Calculated properties

Crystal  Symmetry  Functional  Magnetization M [μB/atom]
Zn3BeS4  Pm  r²SCAN  0.00